Task: estimate the DFT-r2SCAN result for NaTl2YCl6 (I4/m).
Answer: ΔHf -1.98 eV atom⁻¹

Task: estimate the DFT-PBE result for ordered Ba0.5Sr0.5Si (Pmmn).
Answer: ΔHf -0.46 eV atom⁻¹